crystal; case; method; shortest nonbonded distance from adsorbate Cl to surface H [Å]; largest change in Si-Cl bond length on adsorption [Å]
SiMe3Cl adsorbed on zinc-blende ZnS(110), with one H2S for each top Zn, a third of them split into SH and H; molecularly adsorbed at 0.82 per nm²; r2SCAN+rVV10; 2.84; 0.019